DFT results

The In_{Si}–Fe_{i} center in silicon-I (charge +1, spin 2, about Cs symmetry, nucleus: Si with 3 Si at 2.34 to 2.38 Å, 1 Fe at 2.41 Å and 1 In at 2.65 Å, 2.41 Å from the atom with the most spin, mean of 2 alike) was studied in DD-PBE0 on HSE06 geometries, where its net spin on the atom (in its Voronoi cell) equals 0.153 electrons.